Simulation summary

Q: What does DFT (r2SCAN) give for cubic LiCo₄P₁₂ (space group Im3̄)?
A: The shear modulus is 117 GPa and the Young's modulus is 280 GPa.

Task: estimate the DFT (r2SCAN) result for orthorhombic ZrPdAu₂ (space group Pmmn).
Answer: net magnetic moment 0.00 μB/atom

Q: What does r²SCAN+rVV10 give for the (100) surface plane of monoclinic Hg₂GeTe₂Se₂ (space group C2)?
A: The surface energy is 0.39 J/m2.

Q: What does RPBE give for the (001) surface plane of tetragonal ZrOs₂Si₂ (space group I4/mmm)?
A: The adsorption energy of H by RPBE is -0.20 eV.

Q: What does r²SCAN+D4 give for Al2TaS6 (space group P-31m)?
A: The formation energy is -0.97 eV/atom.

Q: What does DFT (r2SCAN) give for trigonal NaTi₉Ta₄NS₂₅ (space group P3)?
A: The volume is 22.1 Å³/atom.

Q: What does DFT (r2SCAN) give for orthorhombic YbPtInGa (space group Cmc2₁)?
A: The volume is 20.3 Å³/atom.

Task: estimate the DFT (r2SCAN) result for TaNi12In2Te2 (space group I4mm).
Answer: volume 13.7 Å³/atom